1. ZnAl2SnSb4 (I-42m): HSE06 calculated band gap Eg 0.9 eV
2. Zr₁₁N₁₂ (P3̄m1), spin-orbit: if heavy: isotropic Eliashberg theory in r2SCAN Tc (isotropic Migdal–Eliashberg) 9.1 K